interfacial Nb at coincident Mo(110)/w-AlN(000-1) (N-terminated), site of lowest segregation energy, one solute atom per 0.84 nm², near-coincidence match of 6:5 surface cells, in-plane rotation 19.5°, misfit accommodated by straining AlN 1.4% and -0.6% by r2SCAN meta-GGA (remark: an idealized interface, with no sites tried inside the AlN) => shortest Nb-N distance from the solute 2.27 Å, shortest Nb-Mo distance from the solute 2.68 Å, shortest Nb-Al distance from the solute 2.87 Å, Bader charge of the Nb solute 0.93 e, Hirshfeld magnetic moment of the Nb solute 0.00 μB, Voronoi volume of the Nb solute 15.1 Å³